L12 Fe3Ga [Pm-3m], biaxial ε∥ = +2%, (001) plane by optB86b-vdW => computed VBM–CBM gap 0.00 eV
Mg2Zn3S4Te [R3m], biaxial ε∥ = -1.5%, (0001) plane by SevenNet-0 (machine-learned potential) => frequency of the lowest Γ-point optical mode (negative values denote imaginary frequencies) 27.89 1/cm